First-principles data

We ran r²SCAN on a Ga atom (bonded to 5 O; 3.77 Å from the defect) at an O vacancy holding one H (charge +1; as H on metal; the missing O was bonded to 3 Ga; nearest metals Ga at 2.0 Å, Ga at 2.0 Å, Ga at 2.2 Å, Ga at 3.1 Å and Ga at 3.3 Å) in amorphous Ga₂O₃ (remark: not checked against measurements; a learned potential made the glass; without the cell's charged background, about 0.2 eV higher per unit of positive charge; with the core hole its sign may differ) and found that its initial-state Ga 1s binding-energy shift (relative to its element's mean in the defect-free film) is 0.41 eV and its initial-state Ga 1s binding-energy shift (relative to the same atom without the defect) is 0.04 eV.
We ran r²SCAN on a Ga atom (bonded to 4 O; 3.92 Å from the defect) at interstitial H (charge -1; as a hydroxyl; nearest metals Ga at 2.3 Å, Ga at 2.6 Å, Zn at 2.6 Å, Ga at 2.7 Å and In at 2.9 Å) in amorphous In-Ga-Zn oxide (In:Ga:Zn = 3:2:1) (remark: not checked against measurements; a learned potential made the glass; it may ionize in a larger cell; metals trap two of the electrons, and in HSE06 such forms are almost never as stable as charge +1; without the cell's charged background, about 0.2 eV higher per unit of positive charge; with the core hole its sign may differ) and found that its initial-state Ga 1s binding-energy shift (relative to its element's mean in the defect-free film) is 0.34 eV and its initial-state Ga 1s binding-energy shift (relative to the same atom without the defect) is 0.08 eV.